Computed values

- Zr<sub>2</sub>Ta<sub>3</sub>Ir (10-10) surface (P6<sub>3</sub>/mmc, #194), 14.3-Å-thick slab: HSE06 work function Φ 3.82 eV